First-principles data

Task: estimate the r2SCAN meta-GGA result for fluorite protactinium(IV) oxide.
Answer: average QTAIM atomic volume of Pa 16.2 Å3 and average QTAIM atomic volume of O 12.0 Å3

Q: What does r2SCAN+rVV10 give for C₆H₁₂CuN₂O₈ (No. 43)?
A: The average QTAIM atomic volume of N is 16.2 Å3, the average QTAIM atomic volume of H is 3.5 Å3, the average QTAIM atomic volume of Cu is 9.3 Å3, the average QTAIM atomic volume of C is 6.2 Å3 and the average QTAIM atomic volume of O is 15.6 Å3.

Q: What does r2SCAN meta-GGA give for Ga1 La4 Ru1 (No. 15)?
A: The average QTAIM atomic volume of La is 29.5 Å3, the average QTAIM atomic volume of Ru is 26.1 Å3 and the average QTAIM atomic volume of Ga is 35.7 Å3.

Task: estimate the r2SCAN meta-GGA result for Cu1 Ir1 Pd1 Sn1 (No. 216).
Answer: average QTAIM atomic volume of Ir 19.3 Å3, average QTAIM atomic volume of Pd 15.9 Å3, average QTAIM atomic volume of Cu 11.1 Å3 and average QTAIM atomic volume of Sn 14.3 Å3